We ran hybrid DFT (HSE06) on the Al–N complex (Al(Si)–N(O)) in sinoite (disilicon dinitride oxide) (charge 0, spin 1, about C1 symmetry, nucleus: N with 1 Si at 1.75 Å and 1 Al at 1.88 Å, part of the defect and with the most spin) and found that its isotropic ¹⁴N hfcc is 19.6 MHz, its axial part b of the ¹⁴N hyperfine interaction (A∥ = a_iso + 2b) is -20.6 MHz, its C_Q(¹⁴N) is -5.15 MHz, its η_EFG is 0.06, its local spin population from Voronoi analysis is 1.672 electrons and its s-projected spin magnetization within the atom's PAW sphere is 0.035 electrons.
When the reaction Ni(acac)* → Ni(CH3C(O)CHC(CH2)O)* + H* on Al-terminated Ni2Al3(10-11) (acac: acetylacetonate) is calculated with harmonic transition-state theory on r²SCAN+rVV10//rev-vdW-DF2 (remark: the same calculation in rev-vdW-DF2 missed its lab check on barriers; the barrier may be too low, as DFT didn't follow the whole path), the 200 °C forward rate constant, log10(k/s⁻¹) is 10.3, the 300 °C forward rate constant, log10(k/s⁻¹) is 10.7, the 400 °C forward rate constant, log10(k/s⁻¹) is 10.9 and the log10 of the reverse rate constant in s⁻¹ at 300 °C, per site at unit coverages is 9.8.
When a free-standing [21̄1̄0] nanowire (d = 0.45 nm) of Re (rhenium) in P6₃/mmc (3 atoms per repeat) is calculated with DFT (r2SCAN) (remark: magnetic here, unlike the bulk, perhaps spuriously), the average bond length change upon relaxation from the ideal cut is -6.5 % and the maximum wire width measured from nucleus to nucleus is 2.4 Å.
When CH₃ adsorbed on the Al/Ni-terminated (110) surface of NiAl at an acetylacetonate precoverage of 2.4 nm⁻² (1.64 nm² cell, acac: acetylacetonate) is calculated with rev-vdW-DF2 (remark: this method missed its lab check on clean surfaces), the binding energy to the surface (negative if bound) is -1.70 eV.
We ran optB88-vdW//rev-vdW-DF2 on the MoO₂Br–Br bond-breaking step MoO₂Br₂* → MoO₂Br* + Br* on Si-terminated t-MoSi₂(112) with 4.0 N(CH₃)₂ nm⁻² preadsorbed (1.24 nm² cell) (remark: the same calculation in rev-vdW-DF2 missed its lab check on clean surfaces' barriers; the surface itself rearranges; the saddle has no imaginary mode on a rigid slab) and found that its E_a from the adsorbed reactant is 0.24 eV.
When Cd-substituted Si₃Ge (P-4m2, 2.08% of Si atoms replaced, dopant density 7.5×10²⁰ cm⁻³) (ordered alloy, periodic array of neutral dopants, site beside 2 Si and 2 Ge, at the undoped r2SCAN lattice, site symmetry mm2, no spin-orbit coupling) is calculated with TASK on r²SCAN geometries (remark: not checked against measurements; another form is close in energy, and other methods may prefer it; its carriers are neither clearly free nor bound; the valence band edge is ill-defined), the shift of the lowest VBM sublevel (doped − undoped) is -0.752 eV, the Bloch spectral weight of the lowest level of the split VBM is 11 %, the energy shift upon doping of the second-lowest component of the split valence band maximum is -0.638 eV, the VBM spectral weight (second split component from the bottom) is 13 %, the doping-induced shift of the third-lowest level into which the valence band edge splits is 0.300 eV and the SW of the third-lowest valence-band-edge sublevel is 38 %.
We ran hybrid DFT (HSE06) on an interstitial K atom in c-boron nitride (in the lowest form on its migration path) (remark: a rival form or path lies close; not checked against measurements) and found that its lowest diagonal component of the elastic dipole tensor in its principal axes, for charge state +1 and a Fermi level at the valence band edge (positive if it swells the crystal) is 20.0 eV, its middle of the three eigenvalues of the elastic dipole P, charge state q = +1, Fermi level pinned at the VBM, P > 0 for expansion is 20.0 eV and its maximum principal elastic dipole, charge +1, E_F − E_VBM = 0 (positive for expansion) is 101.3 eV.
When the reaction NH3 → NH2* + H* (dissociative adsorption) on m-WO₃(001) (clean) (1.08 nm² cell) is calculated with RPBE//r²SCAN+rVV10 (remark: not checked against measurements), the adsorption energy before reaction, E(adsorbed) − E(separated) is -0.70 eV, the energy of the product relative to the separated reactants is 1.48 eV and the reaction energy relative to the separated reactants, product at the best site found is 1.23 eV.
When the Ge–vacancy complex (Ge(La)–V(O)) in hexagonal lanthanum(III) oxide (charge 0, spin 1/2, on the O site with 4 La at a mean 2.39 Å, about Cs symmetry, nucleus: La with 7 O at 2.40 to 2.74 Å, 5.59 Å from the atom with the most spin) is calculated with hybrid DFT (HSE06) (remark: this charge is never the stable one; the isotropic part lacks core polarization), the isotropic HFCC for lanthanum-139 is 9.93 MHz and the anisotropic HF constant b of ¹³⁹La (defined by A∥ = a + 2b) is 1.09 MHz.
When the Li–F complex (Li(Zn)–Fᵢ) in InGaZnO₄ (indium gallium zinc oxide) in P2/m (with its cations ordered, net spin 3 μB at charge +1 and 2 μB at charge 0, in a metastable form at charge 0) is calculated with HISS (remark: the same atoms are lower as another defect; from an extrapolated curve; such barriers missed their lab check, and real ones can be far lower), the classical electron-capture energy barrier from the crossing of the configuration-coordinate curves, initial charge +1 is 0.63 eV, the Marcus barrier for electron capture in charge state +1 is 0.64 eV, the classical h⁺ capture barrier (CCD curve crossing, q_initial = 0) is 0.07 eV and the Marcus activation energy for hole capture by the defect in charge state 0 is 0.08 eV.
When the pre-reactive complex for gas-phase ligand exchange between YCl₃ and AlH(CH₃)₂ to form YHCl₂ and Al(CH₃)₂Cl (singlet) is calculated with PW6B95-D3(BJ)//ωB97X-D3(BJ) (remark: not checked against measurements), the ΔH_298 with respect to the isolated reactants is -138.2 kJ mol⁻¹.
We ran DD-PBE0 on r²SCAN geometries on an added Tl atom in a-Al₂O₃ (mean over cells' lowest sites) (remark: not checked against measurements; a learned potential made the glass) and found that its charge-state transition level (3+/1+) referenced to the VBM is 2.16 eV.
We ran rev-vdW-DF2 on substitutional Rh at the Co site 1.9 Å below the Co/Si-terminated CoSi₂(110) surface (remark: this method missed its lab check on pure metals) and found that its substitution energy of Rh for Co relative to solid Rh and ferromagnetic bulk Co is 0.12 eV and its segregation energy ΔE_seg referenced to a like site 3.8 Å beneath the surface (negative values favour this site) is 0.07 eV.
We ran RPBE on the Pt_3 cluster on Mo(110) with a 1/2 ML (2×1) O overlayer in threefold hollows (lowest form found, including any reaction with the surface) (remark: the same calculation in r2SCAN+rVV10 missed its lab check; it reacts with the surface, and a lower structure may well be missing) and found that its per-atom energy with the bulk metal as zero is -0.15 eV and its per-atom atomization energy of the supported cluster, to free atoms and the bare surface is 4.98 eV.
When Ga on As's site next to a vacancy of As in zinc-blende GaAs in F-43m (charge 0, spin 1/2, about C1 symmetry, nucleus: Ga with 3 As at 2.50 to 2.63 Å and 1 Ga at 2.80 Å, 5.2 Å from the atom with the most spin) is calculated with PBEsol on HSE06 geometries, the local spin population from Voronoi analysis is -0.001 electrons.
We ran PBEsol ΔSCF on HSE06 geometries on an In atom (bonded to 4 O at 2.02 to 2.15 Å; 2.9 Å from the defect's centre; 2.5 Å into the amorphous InGa3Zn2O8 from the interface) at an O vacancy with added N (charge +4; spin moment 1 μB; at the interface) in a stack of a-HfO₂-coated a-InGa₃Zn₂O₈ (remark: atoms' shifts narrowly missed their lab check; one small model of the interface; includes a wider rearrangement of the stack; atoms move off their sites) and found that its initial-state contribution to the In 3d core-level shift relative to the same atom without the defect is 0.64 eV and its contribution of final-state screening to the indium 3d XPS shift compared with the same atom without the defect is 0.02 eV.
We ran DFT (r2SCAN) on layered hexagonal Zn₀.₆₇Mg₀.₃₃O, held flat, with Ce substituted on 4.17% of cation sites and 4.17% of cation sites left vacant for charge compensation (stress-free, one quasi-random Zn28Mg16Ce2O48 cell) (remark: not checked against measurements) and found that its lattice parameter a is 3.469 Å and its c-axis lattice constant is 4.407 Å.
When inward diffusion of O at the Ru(10-10) surface (the most weakly bound atom of an adsorbed layer of 14.4 O atoms/nm² (10 per cell), with the others left on the surface, from its most stable site up to 2.15 Å deep to that 2.15 to 4.3 Å deep) is calculated with BEEF-vdW on rescaled rev-vdW-DF2 geometries (remark: not checked against measurements), the energy barrier for the entire pathway, neglecting zero-point vibrational energy is 2.12 eV.
When N on Si's site near the interface of pseudomorphic Si0.75Ge0.25 on Si(001) (2.4 Å into the Si from interface 1, at a site bonded to 4 Si) is calculated with HISS (remark: one site in one model; the same calculation in HSE06 missed its lab check), the (+1/0) charge transition level above the VBM of Si₀.₇₅Ge₀.₂₅ is 0.15 eV and the (0/-1) charge transition level above the VBM of Si₀.₇₅Ge₀.₂₅ is 0.91 eV.
When a surface Zr atom (bonded to 6 O, and to Cl of the adsorbate; 1.6 Å below the adsorbate-free surface's top heavy atom; one of 2 alike) beside the adsorbed product of the step O-H* + BCl3 → O-BCl2* + HCl on OH-terminated m-ZrO₂(1̄11) (4.5 bridging OH nm⁻²) (coverage 0.75 per nm²) is calculated with HSE06 ΔSCF on r²SCAN+rVV10 geometries (remark: its lab check passed, but had no case like this; its calibration, in a metal, may not carry over; the product may have lower forms; less sure for a transition metal in a compound), the Zr 3d5/2 BE (vs. E_vac of the adsorbate-free surface, one-point calibration to experiment) is 186.20 eV.
When gaseous CoH(iPr-amd) (name: (N,N'-diisopropylacetamidinato)hydridocobalt) is calculated with G0W0@ωB97X-D3(BJ)//ωB97X-D3(BJ) (remark: not checked against measurements), the ionisation energy of occupied level 19, counted from the highest, degenerate levels grouped is 12.7 eV, the ionisation energy of occupied level 20, counted from the highest, degenerate levels grouped is 12.8 eV, the ionisation energy of occupied level 21, counted from the highest, degenerate levels grouped is 12.8 eV, the ionisation energy of occupied level 22, counted from the highest, degenerate levels grouped is 13.2 eV, the ionisation energy of occupied level 23, counted from the highest, degenerate levels grouped is 13.4 eV and the ionisation energy of occupied level 24, counted from the highest, degenerate levels grouped is 13.7 eV.
We ran PBEsol on HSE06 geometries on B on Mg's site next to Sc on Mg's site in MgO in Fm-3m (charge -1, spin 1/2, about Cs symmetry) and found that its total spin population on the B atoms is 0.52 electrons, its total spin population on the Mg atoms is 0.08 electrons, its total spin population on the O atoms is 0.24 electrons and its total spin population on the Sc atoms is 0.16 electrons.
When an In atom (bonded to 5 O; 3.96 Å from the defect) at an O vacancy (charge 0; the missing O was bonded to 2 In and 2 Ga; nearest metals In at 1.9 Å, Ga at 2.1 Å, Ga at 2.2 Å, In at 2.4 Å and Zn at 2.9 Å) in amorphous In-Ga-Zn-O (In:Ga:Zn = 2:1:2) is calculated with DFT (r2SCAN) (remark: such values missed their lab check, which had only other elements; a learned potential made the glass; it may ionize in a larger cell), the ¹¹⁵In C_Q is 180 MHz and the quadrupolar asymmetry is 0.69.
We ran r²SCAN+rVV10 on the band of the scissor of BH2 bonded to two Si (one mode per cell) at the reacting site after the step B2H6(g) → BH3* + BH3(g) (at the two atoms of one dimer (bare Si and bare Si)) on Si (001) (2×1 phase, H-capped elsewhere) (2.4 nm² cell) (remark: not checked against measurements; the product may have lower forms) and found that its IR intensity per cell from the dynamic dipole normal to the surface is 13 km/mol.